crystal  symmetry  system  functional  remark  result
TaTi3Si4  Pmmm  +3% biaxial strain in the (001) plane  GGA-PBEsol  -  cell volume per atom 14.9 Å³ per atom
Pt₂Ge  #62  -  PW91  doubtful: it includes the strain energy of another functional's geometry  ΔE_f -0.29 eV/atom
B2 ZnAu  #221  -2% equibiaxial strain in (001)  PET-MAD-S 1.6 (machine-learned potential)  -  E(ε) − E(0) 0.899 meV per atom; direction-averaged in-plane stress σ_ip (positive for tension) -0.408 GPa
Au₂ZrLi  #225  at a pressure of 2 GPa  GGA-PBEsol  -  a-axis lattice constant 6.489 angstrom; volumetric mass density 11.96 g cm⁻³; average nearest-neighbor distance 2.810 angstrom
C49 zirconium disilicide  -  (001) biaxial strain, ε_∥ = +3.6%, ε_⊥ = 0  GGA-PBE  -  density of states within about 0.2 eV of the Fermi energy 0.287 states/eV per atom; E(ε) − E(0) 36.15 meV per atom; direction-averaged in-plane stress σ_ip (positive for tension) 8.734 GPa
B₃Al₃N₅P  #156  -  GGA-PBE  -  direction-averaged hole mass m_h (harmonic mean) 0.379 mₑ
hafnium disulphide  -  2D sheet  r²SCAN  -  computed direct band gap 2.419 eV
Ga5AlP2As4  R3  at 4 GPa  PBEsol+D3  -  computed direct band gap 1.113 eV